Computed values

HSE06-D3(BJ)//r²SCAN+rVV10 gives the etch reaction HfF4(s) + pyridine(g) → HfF4(py)(g) (py = pyridine) of bulk solid HfF4 (C2/c) (remark: only r2SCAN+rVV10 has a lab check's verdict) a ΔE_overall per atom removed of 1.26 eV. r²SCAN gives a N–O defect pair (N_Si–O_i) in Si (elemental silicon) (charge -1, C1 symmetry, local vibrational mode: the 3rd highest of 4) a harmonic wavenumber ν̃ of 702 cm-1, a harmonic wavenumber for a supercell of 64 lattice sites with single-k-point sampling of 690 cm-1 and a ν̃_harm (¹⁴N → ¹⁵N at the defect's N) of 684 cm-1. rev-vdW-DF2 predicts that SiF2I* on TiSi2(131) (C54 phase, Si/Ti termination, cell with a < b < c) has a net atoms-in-molecules (AIM) charge of the adsorbate of -0.75 e, a ΔΦ_ads at an area of 1.11 nm² per adsorbate of 0.51 eV and a highest harmonic wavenumber of the adsorbate of 827 cm-1. RPBE//r²SCAN+rVV10 predicts that the reaction Al (adatom) + In (top layer) → Al (top layer) + In (adatom) (an adatom's exchange into the top layer) on clean InAs (110) (in-plane supercell area 1.57 nm²) (remark: not checked against measurements; its electronic state is in doubt) has an E_a of 0.57 eV and an E_a,rev of 1.49 eV. GGA-PBEsol predicts that rutile-type TiO2 with 2 Zn and 4 Ta substituted on the Ti sublattice per 12-formula-unit cell (lowest arrangement found, stress-free, space group Cmm2, the ideal rutile cell's axes a ≤ b, single domain at 0 K and fixed strain) (remark: the same calculation in r2SCAN+rVV10 missed its lab check; undoped rutile TiO2 comes out much too soft) has a differential permittivity along b averaged over fields from −1 to +1 MV/cm of 89.3, a field-induced polarization along b at 1 MV/cm of 7.82 μC/cm² and a stored energy density at 1 MV/cm along the b axis of 3.88 J/cm³. LDA on r²SCAN+rVV10 geometries predicts that a shorted capacitor of polar (Pca21) ZrO2 (001) between RuAl(110) electrodes (8 cation planes thick, CsCl-type RuAl strained to fit the film, abrupt single-domain model, polarization counted from cubic fluorite) (remark: the same calculation in r2SCAN+rVV10 missed its lab check; includes any change in the interface's bonding) has an n-type Schottky barrier for P away from the electrode relative to P toward it of -0.17 eV. PBE0-D3(BJ)/SMD//B3LYP-D4 gives the aqueous cleavage of the Si-P bond of SiH2(OH)-PH2 (a cluster model of phosphorus-doped silicon) by HF (1 M etchant, 3 more waters treated explicitly, associative channel) (remark: this method missed its lab check) a G_rel of the reactant complex (RC) at 25 °C, with the infinitely separated reactants set to zero of 18.9 kJ/mol, a free energy of activation from the separated reactants to the first transition state at 25 °C (Si–F bond formation with 2 hydrogen transfers) of 54.2 kJ/mol, a ΔG_IM relative to the sum of the isolated reactants (adduct intermediate, T = 25 °C) of 49.8 kJ/mol and a ΔG of the product complex vs. separated reactants (25 °C) of -56.2 kJ/mol. r²SCAN+rVV10 gives a van der Waals stack of 4 MoS2 layers ordered AbA, BcB, CaC, AbA from the bottom up (sites labeled bottom to top, uppercase for anions, carriers induced equally by top and bottom gates, Fermi-Dirac occupations at 300 K, frozen geometry, potential in the vacuum above minus that below, each extrapolated to midway between the highest and lowest atoms) (remark: this method missed its lab check) an electrostatic potential step Δφ at a 2D hole density of 3×10¹³ cm⁻² of -53.5 mV, an electrostatic potential step Δφ at a 2D hole density of 1×10¹³ cm⁻² of -113.4 mV, an electrostatic potential step Δφ at a 2D hole density of 0.3×10¹³ cm⁻² of -149.0 mV, a potential step at charge neutrality of -166.9 mV, a Δφ (0.3×10¹³ electrons/cm²) of -109.7 mV and a Δφ (1×10¹³ electrons/cm²) of -49.7 mV. ωB97M-V//ωB97X-D3(BJ) predicts that the gas-phase reaction Al(CH3CH(CH3)O)(CH3)2 + Si(OH)2(OSiH3)2 → Al(OSi(OH)(OSiH3)2)(CH3CH(CH3)O)(CH3) + CH4 (second reactant: a molecular model of a geminal silanol; surface modeled: silica) has an Eckart transmission coefficient for the highest-energy transition state at 100 °C of 1, an Eckart transmission coefficient for the highest-energy transition state at 200 °C of 1, an Eckart transmission coefficient for the highest-energy transition state at 300 °C of 1 and an Eckart transmission coefficient for the highest-energy transition state at 400 °C of 1. RPBE on r²SCAN geometries predicts that an added Rh atom in a-Ni60Nb40 (seeded in the largest open-volume sites and relaxed, site-averaged) (remark: the same calculation in r2SCAN missed its lab check; a learned potential made the glass; other atoms move most in some hops; single hops understate the barrier to diffusion) has a minimum single-hop barrier of 1.16 eV. optB88-vdW//r²SCAN+rVV10 gives bis(tert-butylimido)bis(dimethylamido)molybdenum adsorbed on a full inhibitor layer of acetic acid (bound by AcOH → C2H3O2* + ½ H2; 5.6 per nm²) on clean TiN(100) (in-plane cell area 1.78 nm²) (remark: not checked against measurements; its electronic state is in doubt) an adsorption energy for molecular (undissociated) adsorption, negative if favorable of -0.82 eV. LC-ωPBE-D3(BJ)/SMD//B3LYP-D4 predicts that the aqueous cleavage of the Si-O bond of Si(OH)3-OSiH3 (a cluster model of SiO2) by F⁻ (4 further explicit waters, etchant at 1 mol/L, associative path) (remark: this method missed its lab check; the change with temperature is unreliable) has a base-10 logarithm of the per-bond Eyring rate in s⁻¹ at 80 °C and an etchant concentration of 1 mol L⁻¹ of 1.4. LAK + defect scattering theory predicts that Al vacancy in OsAl (Pm-3m) (remark: not checked against measurements; spin-orbit coupling would change it) has a dilute-limit defect resistivity per at.% of 6.98 μΩ cm per at.%. DLPNO-CCSD(T)/CBS//B3LYP-D4 plus ωB97M-V/SMD solvation predicts that the aqueous cleavage of the Si-O bond of SiH(SiH3)2-OH (a cluster model of silicon) by HF2⁻ (1 M etchant, 3 more waters treated explicitly, associative channel) (remark: this method missed its lab check) has a G_rel of the reactant complex (RC) at 25 °C, with the infinitely separated reactants set to zero of 25.9 kJ/mol, a free energy of activation from the separated reactants to the first transition state at 25 °C (Si–F bond formation with 2 hydrogen transfers) of 63.8 kJ/mol, a ΔG_IM relative to the sum of the isolated reactants (adduct intermediate, T = 25 °C) of 42.5 kJ/mol, a Gibbs free energy ΔG at 25 °C of the second transition state, involving cleavage of the Si–O bond and 2 hydrogen transfers, referenced to infinitely separated reactants of 59.2 kJ/mol and a ΔG of the product complex vs. separated reactants (25 °C) of 4.2 kJ/mol. r²SCAN-D4//ωB97X-D3(BJ) gives the gas-phase ion-pair formation e⁻ + FeF(CO)4 → FeF(CO)3⁻ + CO⁺ + e⁻ (remark: not checked against measurements; the double hybrid and the other functionals disagree) a thermochemical threshold E_th(0 K) of 12.14 eV. rev-vdW-DF2 on r²SCAN+rVV10 geometries gives one H2 molecule in amorphous Si46N32C26H28 (SiCN:H, [H] = 21 at.%) (at the bottleneck of one cell, ring of 9 Si, 4 C and 5 N atoms, centered 1.55 Å from the nearest atom of the unperturbed glass, shortest contact H–H 1.71 Å) (remark: not checked against measurements; the glass is a bond-switching model; for the intact gas, which may also react with the glass) a permeation energy barrier ΔE_perm (top of the easiest pathway through the glass, with the free gas as zero) of 0.93 eV and an activation energy for diffusion, from the most stable site to the top of the easiest path through the glass of 1.04 eV.